When MnPb<sub>2</sub>Rb<sub>3</sub>F<sub>9</sub> in P-3m1, no. 164 is calculated with r2SCAN+U, the volume is 19.4 Å³ per atom.
When MgK<sub>4</sub>Br<sub>6</sub> in R-3c, no. 167 is calculated with r2SCAN+rVV10, the volume is 31.7 Å³ per atom.
When NbS<sub>4</sub>I in C2/c, no. 15 is calculated with r2SCAN+rVV10, the volume is 25.8 Å³ per atom.
When RuNiBaP<sub>2</sub> in I-4m2, no. 119 is calculated with r2SCAN meta-GGA, the volume is 19.1 Å³ per atom.
We ran r2SCAN meta-GGA on VSnKO<sub>5</sub> in C2/c, no. 15 and found that its volume is 14.2 Å³ per atom.
When PuNpRb<sub>2</sub>Br<sub>8</sub> in P-1, no. 2 is calculated with r2SCAN+rVV10, the volume is 37.9 Å³ per atom.
We ran r2SCAN meta-GGA on ZrTiGa in P63/mmc and found that its volume is 17.9 Å³ per atom.
We ran r2SCAN meta-GGA on Co<sub>3</sub>Zr<sub>3</sub>Si in C2/m, no. 12 and found that its volume is 15.9 Å³ per atom.